First-principles data

A (100) slab of tetragonal ZrGeO4 (I-4m2, #119) (film thickness 3.9 Å) was studied in HSEsol, where its ionization potential equals 8.99 eV.

A two-dimensional crystal of GeS2 was studied in PBE, where its ionization potential equals 5.68 eV.

The (010) surface of In3GaN4 (Cm) (6.9 Å film) was studied in PBEsol, where its ionization potential equals 5.46 eV.

A two-dimensional crystal of trigonal MoSeS (P-3m1, #164) (1 monolayer) was studied in HSE06@PBE (remark: doubtful), where its ionization potential equals 5.42 eV.